Calculated properties

| Crystal | Method | E_sol(Cu) [eV] | Copper migration energy [eV] | Grain boundary formation energy [J/m2] |
|---|---|---|---|---|
| film of TiN 10 nm thick with yttrium and oxygen co-segregated at its Σ5(310) grain boundaries | DFT (PBE) | -0.678 | 1.55 | 0.848 |